1. GeSi₃Sn₂ [No. 44], +0.8% uniaxial strain along [001]: GGA-PBEsol density of states within about 0.2 eV of the Fermi level 0.100 states/eV per atom, energy relative to the unstrained cell 0.398 meV/atom, uniaxial stress, positive in tension 0.604 GPa
2. BaNiOSe [No. 63]: PET-OMat-S (machine-learned potential) bulk modulus 47 GPa
3. NiO₄SrY [No. 62]: PBE+U energy of formation -2.7 eV/atom
4. GeSb2Se4, sheet: HSE06@PBE (remark: doubtful) ionization energy 5.1 eV
5. ordered PbS₀.₂₅Se₀.₇₅ [No. 123]: PBE+rVV10L (remark: doubtful: the gap is so narrow that the bands may be crossed or inverted) calculated band gap 0.1 eV
6. CdO₈Sn₂Zn₃ [No. 6], -3.6% uniaxial strain along [001]: GGA-PBEsol lattice constant a 5.384 Å, lattice constant b 3.302 Å, lattice constant c 9.277 Å, density 6.786 g/cm³, mean distance to the nearest neighbour 1.988 Å, shortest distance from Cd to its first shell of neighbours 2.078 Å
7. GaAl7P8 [R3m], -1% biaxial strain in the (11-20) plane: GGA-PBEsol mean electron mass 0.33 m_e
8. ordered Ge₀.₅Si₀.₅O₂ [No. 164]: HSE06@PBE calculated band gap 5.6 eV
9. CuGaSSe [No. 156]: GGA-PBE volume 22 Å³/atom
10. zincblende indium(III) phosphide, +1% biaxial strain in the (001) plane: GGA-PBEsol calculated band gap 0.5 eV; vs expt.: unstrained InP (sphalerite, F-43m): band gap 1.35 eV (at Γ)
11. PbS₅Sn₄ [No. 139]: PET-MAD-S 1.6 (machine-learned potential) volume 25 Å³/atom
12. Al₂O₆TiY [No. 123]: SevenNet-l3i5 (machine-learned potential) volume 10 Å³/atom
13. Se₄SnZr [No. 82]: r²SCAN energy of formation -0.8 eV/atom
14. AlBN₂ [No. 8]: DFT-LDA energy of formation -1.3 eV/atom
15. Ca₄CdLi₂Zn [No. 166]: PET-MAD-S 1.6 (machine-learned potential) lowest optical phonon at the zone centre (negative if imaginary) 67.82 cm⁻¹
16. ordered Ge₀.₅Sn₀.₅O₂ [No. 65], +3% uniaxial strain along [010]: GGA-PBEsol energy relative to the unstrained cell 10.64 meV/atom, uniaxial stress, positive in tension 10.52 GPa
17. WMo [R-3m]: GGA-PBEsol energy of formation 0.4 eV/atom
18. PdSi₄Ti₃ [No. 6], +2% biaxial strain in the (001) plane: r²SCAN density of states within about 0.2 eV of the Fermi level 0.588 states/eV per atom, energy relative to the unstrained cell 6.577 meV/atom, mean in-plane stress, positive in tension 3.807 GPa
19. WRu3O8 [Cmmm]: revPBE calculated band gap 0.0 eV
20. Cu₂HfS₄Zn [No. 82]: revTPSS mean electron mass 0.56 m_e
21. GeTiW [No. 189]: GGA-PBEsol density of states within about 0.2 eV of the Fermi level 0.890 states/eV per atom, shear modulus (Hill average) 70.89 GPa, Young's modulus (Hill average) 190.0 GPa, elastic constant C11 300.6 GPa, elastic constant C12 181.8 GPa, elastic constant C13 143.5 GPa
22. In₄N₃P [No. 215]: GGA-PBE bulk modulus 97 GPa
23. CN₂Nb₂Ta [No. 187]: GGA-PBE volume 11 Å³/atom
24. Cu₃S₃Y [No. 148]: GGA-PBEsol volume 17 Å³/atom